Formula & Symmetry & Method & Remark & Result \\
\hline
BaSrZrSnO$_6$ & F$\bar{4}$3m, no. 216 & HSE06 & - & calculated smallest direct gap 6.02 eV \\
Ca2InN & Cmcm & r²SCAN & - & ΔH$_f$ -0.84 eV per atom \\
AlSiP & P3m1, no. 156 & HSE06 & - & calculated E$_g$ 1.63 eV \\
La$_2$SiO$_5$ & C2/c, no. 15 & r²SCAN+rVV10 & - & crystal density 5.29 g/cc; formation energy ΔE$_{cp}$ relative to the most competing phases 30 meV per atom; E$_{coh}$ per atom 7.06 eV per atom \\
BaMnTeO6 & P312 & r²SCAN & - & average volume per atom 14.6 Å^3/atom \\
LaPdCd & P$\bar{6}$2m, no. 189 & r²SCAN, for the best-conducting or the mean polarisation & above a zero of ε1 at 2.36 eV that is too damped to count & lowest plasmon energy (best-conducting or mean polarization) 10.43 eV \\
AgMg$_2$GaTe$_4$ & I$\bar{4}$2m, no. 121 & r²SCAN+rVV10 & - & low-frequency dielectric constant 8.9 \\
Mg3CdO4 & Pm-3m & HSE06 & - & calculated smallest direct gap 4.80 eV \\